Computed values

Q: What does r2SCAN+rVV10 give for the etch step (*O)2SiF(OH) + HF(g) + HF(g) → (*O)SiF2(OH) + *OH + HF(g) (HF breaking the Si-O back bond, with a second HF as the proton's relay) on α-quartz SiO₂(0001) with a geminal silanol density of 9.7 × 10^14 OH/cm² (lateral cell area of 1.44 nm²) (remark: this method missed its lab check on barriers; a higher saddle may lie on the way; the saddle may be that of another motion)?
A: The activation barrier (from the adsorbed state) is 1.61 eV, the transition-state energy (relative to the separated reactants) is 0.43 eV, the reverse barrier (from the adsorbed products) is 1.12 eV and the overall barrier (largest rise from any state to a later one, desorption included) is 1.61 eV.

Q: What does HSE06-D3(BJ)//r2SCAN+rVV10 with a ωB97M-V cluster correction give for the etch step (*Si)3Si• + CF4(g) → (*Si)3SiF + CF3(g) (the dangling bond taking F from CF4) on Si(111) whose top-layer Si atoms each carry one F (lateral cell area of 1.15 nm²) (remark: r2SCAN+rVV10 missed its lab check on barriers; semilocal DFT tends to lower or remove radicals' barriers)?
A: The activation barrier (from the adsorbed state) is 1.51 eV, the transition-state energy (relative to the separated reactants) is 1.40 eV, the reverse barrier (from the adsorbed products) is 1.61 eV and the overall barrier (largest rise from any state to a later one, desorption included) is 1.51 eV.

Q: What does optB88-vdW//r2SCAN+rVV10 give for the reaction Si-H* + PH3 → Si-PH2* + H2 on Si₀.₅Ge₀.₅(100)-2×1 surface with one hydrogen atom bonded to each end of every dimer (lateral cell area: 1.22 nm²) (remark: r2SCAN+rVV10 missed its lab check on barriers; one random arrangement of the alloy)?
A: The activation barrier (from the adsorbed state) is 2.11 eV and the transition-state energy (relative to the separated reactants) is 1.82 eV.

Task: estimate the ωB97M-V//r2SCAN+rVV10 result for the reaction N-H* + Hf(MeCp)2Me(OMe) → N-Hf(MeCp)2Me* + MeOH (Hf(MeCp)2Me(OMe) = methoxo(methyl)bis(methylcyclopentadienyl)hafnium) on amorphous Si₃N₄ film surface with NH₂ and NH site densities of 4.3 and 4.3 nm⁻², respectively (lateral cell area: 1.16 nm²) (remark: r2SCAN+rVV10 missed its lab check on barriers; its edge-sharing tetrahedra may be unusually reactive; one patch of a glass that a learned potential made; the slab has a lower form).
Answer: activation barrier (from the adsorbed state) 0.99 eV and transition-state energy (relative to the separated reactants) -0.18 eV